Compound, Space group, Functional, Maximum spin polarization of the phonon-limited current over all directions [%], Magnitude of the average transport spin polarization (electron–phonon scattering only) [%], Smallest principal value of the phonon-limited resistivity tensor at room temperature [micro-ohm cm]
Fe5Ir4, I4/mmm, DFT (PBEsol), 0.00, 0.00, 48.66
TaFePd6, P4/mmm, DFT (PBEsol), 0.00, 0.00, 21.75